* intermetallic Ce7Ni3 in P6_3mc, #186: HSE06 net magnetic moment μ 0.9 μB per atom
* monoclinic TaNi3: revPBE+D3 net magnetic moment μ 0.0 μB per atom